Within HSE06, Cu2AuAgLa4Se8 (P2, #3) (remark: doubtful: it includes the strain energy of another functional's geometry) is found to have an energy relative to the composition-weighted average of La2AuCuSe4 and La2AgCuSe4 in their Pma2 forms of 0.166 meV/atom.